We ran r2SCAN+rVV10 on an S atom (bonded to 3 O and C) of intact adsorbed MeSO3H on surface-hydroxylated m-ZrO<sub>2</sub>(-111) (4.5 OH_br/nm²) (coverage 0.75 × 10¹⁴ cm⁻²) (remark: at best metastable, as a reacted form is lower; a bond of the surface opens) and found that its distance from S to its nearest bonded O neighbour is 1.43 Å, its maximum bond distance r<sub>max</sub>(S–O) is 1.54 Å, its bond distance R(S–C) is 1.75 Å and its height relative to the topmost heavy atom of the surface before adsorption is 2.1 Å.